[r2SCAN-L] Zr₃Ni₂Si₃Ge (space group Cm, no. 8) (remark: doubtful: it includes the strain energy of another functional's geometry): heat of formation = -0.75 eV per atom
[DFT-r2SCAN] antimony(V) oxide (Sb₂O₅) (space group C2/c, no. 15): heat of formation = -1.49 eV per atom; vs experiment: formation enthalpy = -234 kcal/mol, or -1.45 eV/atom (298 K)
[DFT-PBEsol] Au₂AsPO₈ (space group P-4, no. 81): heat of formation = -1.02 eV per atom
[DFT-PBEsol] In₆Se₅ (space group C2/m, no. 12): heat of formation = -0.35 eV per atom
[PET-OMAD-S (machine-learned potential)] Hf₂Ta₂SSe₇ (space group P3m1, no. 156) (remark: doubtful: it includes the strain energy of another functional's geometry): heat of formation = -1.07 eV per atom
[DFT (LDA)] CN₂OSe₂ (space group P2₁2₁2₁, no. 19) (remark: doubtful: it includes the strain energy of another functional's geometry): heat of formation = 0.40 eV per atom
[DFT (LDA)] CSi₄ (space group Imm2, no. 44) (remark: doubtful: it includes the strain energy of another functional's geometry): heat of formation = 0.17 eV per atom
[r2SCAN+D4] Ag₅PO₄Te (space group P4/nmm, no. 129): heat of formation = -0.99 eV per atom
[N12] BaHSeBr (space group P6₃mc, no. 186): heat of formation = -1.24 eV per atom
[DFT-PBEsol] BeZn₄Se₅ (space group I-4, no. 82): heat of formation = -0.69 eV per atom
[DFT-r2SCAN] Ba3GeO (space group Pm-3m): heat of formation = -1.48 eV per atom
[DFT (LDA)] YTiBr6 (space group Fm-3m): heat of formation = -1.77 eV per atom
[DFT-PBEsol] BeZn₅Se₂Te₄ (space group P3m1, no. 156): heat of formation = -0.45 eV per atom
[SevenNet-l3i5 (machine-learned potential)] ZrV3 (space group P4/nmm): heat of formation = 0.06 eV per atom
[DFT-PBEsol] RuIrCo (space group P3m1): heat of formation = 0.03 eV per atom
[DFT (LDA)] Y₄Pt₄Ga (space group C2/m, no. 12): heat of formation = -1.15 eV per atom